Calculated properties

Crystal & Symmetry & Case & Theory & Vacuum work function [eV] \\
\hline
CaMnSi & P4/nmm & (100) surface, 7.9 Å film & DFT (LDA) & 3.44 \\